Simulation summary

Formula	Symmetry	System	Functional	Remark	Result
monoclinic hafnium oxide	P21/c	silicon substituting for hafnium next to a hafnium vacancy defect, charge -3, spin 1/2, about C1 symmetry, nucleus: O with 2 Hf at 2.11 to 2.21 Å, with the most spin	HSE06	-	oxygen-17 hyperfine interaction tensor eigenvalue closest to zero 86.8 MHz; ¹⁷O A-tensor eigenvalue of intermediate magnitude 87.4 MHz; principal component of A(¹⁷O) with the largest absolute value -302 MHz; core contribution to the ¹⁷O Fermi contact term 111 MHz
perovskite phase of SrSnO3	-	(110) film, +2% biaxial epitaxial strain, Pnma	GGA-PBEsol	not checked against measurements	strain energy referenced to the fully relaxed, stress-free cell 35.8 meV per formula unit; mean of the two in-plane principal stresses (tension taken as positive) 4.4 GPa
HCN adsorbed on Si/Ti-terminated C54-TiSi2(131) (axes a < b < c)	-	-	rev-vdW-DF2	this method missed its lab check on binding energies; the surface itself rearranges	adsorption free energy in the harmonic approximation at 200 °C and 10 Pa -0.83 eV; adsorption free energy in the harmonic approximation at 300 °C and 10 Pa -0.57 eV; adsorption free energy in the harmonic approximation at 400 °C and 10 Pa -0.31 eV
6-atom gold nucleus on the clean ZrN(100) surface	-	no reaction with the surface	r²SCAN+rVV10	this method missed its lab check; a larger cell may hold a lower, longer shape; the program warned about an electronic state	energy of the heaped or upright form less the flat-lying form 0.79 eV